Simulation summary

Pd(SeO<sub>3</sub>)<sub>2</sub> (P-3, trigonal) by r²SCAN+rVV10 → formation enthalpy -0.62 eV/atom
Na2Hf3N4 (R-3m) by r2SCAN meta-GGA → formation enthalpy -1.49 eV/atom
K<sub>4</sub>Sc<sub>14</sub>S<sub>21</sub> (C2/m, monoclinic) by DFT (PBEsol) → formation enthalpy -1.93 eV/atom
Li<sub>3</sub>Ag<sub>2</sub>Al<sub>3</sub>Se<sub>6</sub>Br<sub>2</sub> (I-43m, cubic) by r²SCAN+rVV10 → formation enthalpy -1.07 eV/atom
Ti2NF2 (P-3m1) by r2SCAN meta-GGA → formation enthalpy -2.72 eV/atom
Ca3CdTa4O14 (R-3m) by r2SCAN meta-GGA → formation enthalpy -3.12 eV/atom
MgCrVO4 (Imma) by r2SCAN meta-GGA → formation enthalpy -2.70 eV/atom
magnesium silicon phosphide (MgSiP<sub>2</sub>) (Pna2<sub>1</sub>, orthorhombic) by r2SCAN meta-GGA → formation enthalpy -0.52 eV/atom
CuMo3Te4 (P-1) by r²SCAN+rVV10 → formation enthalpy -0.20 eV/atom
RaSi3O7 (P21) by HSE06 hybrid DFT → formation enthalpy -2.98 eV/atom
Bi<sub>2</sub>Mg<sub>8</sub>Te<sub>5</sub> (P3m1, trigonal) by r²SCAN+rVV10 → formation enthalpy -0.75 eV/atom
TlGaO<sub>2</sub> (Ima2, orthorhombic) by r2SCAN meta-GGA → formation enthalpy -1.57 eV/atom
V<sub>11</sub>O<sub>17</sub> (R-3m, rhombohedral) by r2SCAN meta-GGA → formation enthalpy -2.56 eV/atom
Cs<sub>2</sub>MnAl(CN)<sub>6</sub> (Fm-3m, cubic) by r²SCAN+rVV10 → formation enthalpy -0.46 eV/atom
RbKPdTeO5 (P21/m) by r2SCAN meta-GGA → formation enthalpy -1.33 eV/atom
TaFeCo<sub>2</sub> (P4/mmm, tetragonal) by r2SCAN meta-GGA → formation enthalpy -0.16 eV/atom
CaCu<sub>2</sub>SiS<sub>4</sub> (I-42m, tetragonal) by r2SCAN meta-GGA → formation enthalpy -1.00 eV/atom
CuGaSi<sub>2</sub>P<sub>4</sub> (I-42m, tetragonal) by HSE06+D3 → formation enthalpy -0.30 eV/atom
KYGeS₃ (P2₁/m) by r²SCAN+rVV10 → formation enthalpy -1.54 eV/atom
Ru<sub>3</sub>BeGaSi (P3m1, trigonal) by r2SCAN meta-GGA → formation enthalpy -0.43 eV/atom
Sc5AgIn2 (Cmmm) by r2SCAN meta-GGA → formation enthalpy -0.36 eV/atom
ZnAlON (P2<sub>1</sub>/c, monoclinic) by r2SCAN meta-GGA → formation enthalpy -1.65 eV/atom
Ti<sub>3</sub>Mo<sub>2</sub>Tc<sub>2</sub> (I4/mmm, tetragonal) by r2SCAN meta-GGA → formation enthalpy -0.38 eV/atom
Th<sub>2</sub>O<sub>2</sub>S (P-3m1, trigonal) by r2SCAN meta-GGA → formation enthalpy -3.29 eV/atom
TaWBC (Cmcm, orthorhombic) by DFT (PBEsol) → formation enthalpy -0.60 eV/atom
Mo<sub>3</sub>Pd<sub>25</sub>In<sub>4</sub> (P4mm, tetragonal) by r2SCAN meta-GGA → formation enthalpy -0.26 eV/atom
Pb<sub>2</sub>Sc<sub>4</sub>N<sub>3</sub> (P-3m1, trigonal) by r2SCAN meta-GGA → formation enthalpy -1.48 eV/atom
Hf3Ti6Sn2C6Sb4 (P-31m) by r2SCAN meta-GGA → formation enthalpy -0.74 eV/atom
TaW<sub>2</sub>Co<sub>2</sub>NiB<sub>3</sub> (P2<sub>1</sub>/c, monoclinic) by r2SCAN meta-GGA → formation enthalpy -0.46 eV/atom
NaAcCrTcO6 (Cm) by HSE06 hybrid DFT → formation enthalpy -2.29 eV/atom
Mg<sub>2</sub>B (P-3m1, trigonal) by r2SCAN meta-GGA → formation enthalpy -0.07 eV/atom
La<sub>2</sub>Ir (P4<sub>2</sub>/mnm, tetragonal) by r2SCAN meta-GGA → formation enthalpy -0.68 eV/atom